BOC(CH3)(CHC(CH3)(O))/Mo(110) | optB88-vdW//rev-vdW-DF2 (remark: the same calculation in rev-vdW-DF2 missed its lab check; some starts fell apart, so it may be short-lived) | ΔE_form (ref. BH3(g), H2O(g), CH4(g), H2(g)): 1.52 eV
Ir(C2H4)2 on Ir(111) | optB88-vdW//rev-vdW-DF2 (remark: the same calculation in rev-vdW-DF2 missed its lab check) | E_f [reference phases: Ir(s), CH4(g), H2(g)]: 3.25 eV
SiICH3* on Si-terminated Mo5Si3(110) | optB88-vdW//rev-vdW-DF2 (remark: the same calculation in rev-vdW-DF2 missed its lab check) | ΔE_form (ref. CH4(g), SiH4(g), HI(g), H2(g)): -1.75 eV
Ta((CH3)3CN)(N(CH3)2)2(NH3) adsorbed on N-terminated ε-TaN(10-11) | r2SCAN+rVV10//rev-vdW-DF2 (remark: the same calculation in rev-vdW-DF2 missed its lab check) | E_f (vs. Ta(s), CH4(g), NH3(g), H2(g)): 1.67 eV
interstitial O in non-crystalline In-Ga oxide of metal ratio In:Ga = 2:1, at a site where it rests at charge 0 as a peroxide ion, with O bonded to Ga at 1.88 Å, In at 2.39 Å, and O bonded to Ga at 1.90 Å, In at 2.23 Å, Fermi level at the conduction band minimum, against ½O2 | DD-PBE0 (remark: a learned potential made the glass; not checked against measurements, and a related check on crystals missed; a single hole may be bound too weakly; one site in one model; a lower form of another sort isn't counted) | energy of formation for charge state -1: 0.38 eV
c-CH(O)CHCH2CHCHCH/Rh(211) | RPBE//rev-vdW-DF2 (remark: the same calculation in rev-vdW-DF2 missed its lab check) | formation energy taking H2O(g), CH4(g) and H2(g) as reference states: 7.75 eV
molecular O2 at an interstitial site in a-In-Zn-O (In:Zn atomic ratio 1:2), at a site beside a void where it rests at charge 0 as a triplet O2 molecule, with O bonded to Zn at 2.17 Å, Zn at 2.43 Å, and O bonded to no metal, Fermi level at the conduction band minimum, against O2 gas | r2SCAN (remark: a learned potential made the glass; not checked against measurements, and a related check on crystals missed; without dispersion; one site in one model) | energy of formation for charge state 0: 0.69 eV | energy of formation for charge state -1: 0.06 eV
interstitial chlorine in amorphous InGaZnO4, at a site where it rests at charge -1 as a chloride ion, with Cl bonded to In at 2.58 Å, Fermi level at the conduction band minimum, against ½Cl2 | HSE06 (relaxed in HSE06) (remark: a learned potential made the glass; not checked against measurements; one site in one model) | energy of formation for charge state -1: -1.30 eV
CCCCC adsorbed on the Ni/Si-terminated NiSi(111) surface | optB88-vdW//rev-vdW-DF2 (remark: the same calculation in rev-vdW-DF2 missed its lab check; the surface itself rearranges) | energy of formation from CH4(g) and H2(g): 9.34 eV
CH3CH(C)NCHCNC(CH2)CH2 adsorbed on Ni(111) | r2SCAN+rVV10//rev-vdW-DF2 (remark: the same calculation in rev-vdW-DF2 missed its lab check) | formation energy taking CH4(g), NH3(g) and H2(g) as reference states: 9.93 eV
atomic N adsorbate on the Al3Ta(110) surface with Al termination | RPBE//rev-vdW-DF2 (remark: the same calculation in rev-vdW-DF2 missed its lab check) | energy of formation from NH3(g) and H2(g): 0.42 eV
F interstitial in amorphous In-Ga-Zn-O (In:Ga:Zn = 3:1:2), at a site where it rests at charge -1 as a fluoride ion, with F bonded to Ga at 1.83 Å, In at 2.24 Å, Fermi level at the conduction band minimum, against ½F2 | DD-PBE0 (remark: a learned potential made the glass; not checked against measurements; one site in one model) | energy of formation for charge state -1: -3.23 eV